Relaxed structures from a DFT study of these cases:
- bulk tetragonal (P4mm) PbTiO3; stress-free
- bulk fcc Pt; stress-free
- a shorted capacitor of tetragonal (P4mm) PbTiO3 (001) between Pt(001) electrodes; 17 cation planes thick, ending in TiO2, fcc Pt strained to fit the film, abrupt single-domain model

They can include metastable forms, forms that only their symmetry keeps from distorting, and reference structures, such as a clean host or a free molecule. Many lattices were held, and may come from another functional. Learned potentials proposed many of the starting structures, and made any amorphous part.

A periodic stack of film and electrode (1 Al, 26 O, 8 Pb, 10 Pt and 8 Ti atoms), relaxed in r2SCAN+rVV10 with its third lattice vector free:
53
Lattice="3.8785 0 0 0 3.8785 0 0 0 45.1491" pbc="T T T"
Pb 0 0 0.007
O 1.939 0 1.663
O 0 1.939 1.663
Ti 1.939 1.939 1.957
O 1.939 1.939 3.749
Pb 0 0 4.128
O 1.939 0 5.777
O 0 1.939 5.777
Ti 1.939 1.939 6.067
O 1.939 1.939 7.86
Pb 0 0 8.241
O 1.939 0 9.891
O 0 1.939 9.891
Ti 1.939 1.939 10.182
O 1.939 1.939 11.975
Pb 0 0 12.353
O 1.939 0 14.002
O 0 1.939 14.002
Ti 1.939 1.939 14.291
O 1.939 1.939 16.085
Pb 0 0 16.468
O 1.939 0 18.119
O 0 1.939 18.119
Ti 1.939 1.939 18.41
O 1.939 1.939 20.204
Pb 0 0 20.586
O 1.939 0 22.236
O 0 1.939 22.236
Ti 1.939 1.939 22.529
O 1.939 1.939 24.323
Pb 0 0 24.695
O 1.939 0 26.33
O 0 1.939 26.33
Ti 1.939 1.939 26.62
O 1.939 1.939 28.438
Pb 0 0 28.796
O 1.939 0 30.32
O 0 1.939 30.32
Al 1.939 1.939 30.369
Pt 1.939 0 32.573
Pt 0 1.939 32.573
Pt 0 0 34.615
Pt 1.939 1.939 34.613
Pt 1.939 0 36.625
Pt 0 1.939 36.625
Pt 0 0 38.636
Pt 1.939 1.939 38.645
Pt 1.939 0 40.688
Pt 0 1.939 40.688
O 1.939 0 42.766
O 0 1.939 42.766
Ti 1.939 1.939 43.007
O 1.939 1.939 44.796

A periodic stack of film and electrode (1 Al, 26 O, 8 Pb, 10 Pt and 8 Ti atoms), relaxed in r2SCAN+rVV10 with its third lattice vector free:
53
Lattice="3.8785 0 0 0 3.8785 0 0 0 44.9909" pbc="T T T"
Ti 1.939 1.939 1.631
O 1.939 0 1.912
O 0 1.939 1.912
Pb 0 0 3.551
O 1.939 1.939 3.906
Ti 1.939 1.939 5.704
O 1.939 0 5.985
O 0 1.939 5.985
Pb 0 0 7.639
O 1.939 1.939 8.001
Ti 1.939 1.939 9.798
O 1.939 0 10.077
O 0 1.939 10.077
Pb 0 0 11.73
O 1.939 1.939 12.091
Ti 1.939 1.939 13.888
O 1.939 0 14.169
O 0 1.939 14.169
Pb 0 0 15.824
O 1.939 1.939 16.189
Ti 1.939 1.939 17.986
O 1.939 0 18.266
O 0 1.939 18.266
Pb 0 0 19.92
O 1.939 1.939 20.283
Ti 1.939 1.939 22.079
O 1.939 0 22.361
O 0 1.939 22.361
Pb 0 0 24.018
O 1.939 1.939 24.383
Ti 1.939 1.939 26.179
O 1.939 0 26.465
O 0 1.939 26.465
Pb 0 0 28.129
O 1.939 1.939 28.475
Ti 1.939 1.939 30.268
O 1.939 0 30.503
O 0 1.939 30.503
Pt 1.939 0 32.585
Pt 0 1.939 32.585
Pt 0 0 34.64
Pt 1.939 1.939 34.63
Pt 1.939 0 36.649
Pt 0 1.939 36.649
Pt 0 0 38.652
Pt 1.939 1.939 38.655
Pt 1.939 0 40.687
Pt 0 1.939 40.687
O 1.939 0 42.929
O 0 1.939 42.929
Al 1.939 1.939 42.875
Pb 0 0 44.453
O 1.939 1.939 44.803
